crystal & symmetry & system & theory & remark & bulk modulus [GPa] \\
\hline
PdCu6Ge & P-6m2 & - & SevenNet-l3i5 (machine-learned potential) & - & 145 \\
AgCu7 & Fm-3m & - & DFT (PBEsol) & - & 157 \\
Ga2B4As3Sb3 & P3m1 & - & PET-OMAD-S+D3(BJ) (machine-learned potential) & - & 94 \\
PbPdTi & F-43m & - & r2SCAN meta-GGA & - & 119 \\
Ni5RuWTa & Amm2 & - & MACE-MPA-0 (machine-learned potential) & - & 222 \\
Ni9PtCo2 & P4/mmm & - & MACE-MPA-0 (machine-learned potential) & - & 222 \\
In2Al4As3Sb3 & P3m1 & - & vdW-DF2 & - & 41 \\
SnAg2 & Cmcm & - & r2SCAN meta-GGA & - & 76 \\
Ag3Ti2 & Cmcm & - & PET-OMat-S (machine-learned potential) & - & 106 \\
LaVS4 & I41/a & - & r2SCAN meta-GGA & - & 65 \\
IrPtCuAl6 & P4mm & - & MACE-MPA-0 (machine-learned potential) & - & 125 \\
TiNb2Sn & P42/mmc & - & PET-OMat-S (machine-learned potential) & doubtful: the cell is unstable against strain in DFT & 136 \\
BiCu2Sr2Sb & P-4m2 & constrained to the Ca2Cu2BiSb lattice & r2SCAN meta-GGA & - & 80 \\
Ge2Sn2S3Se & R-3m & - & PET-OMAD-S (machine-learned potential) & - & 62 \\
In5AlP6 & C2/m & - & PET-MAD-S 1.6 (machine-learned potential) & - & 74 \\
SnNiPt3Cu3 & Amm2 & - & SevenNet-l3i5 (machine-learned potential) & - & 170 \\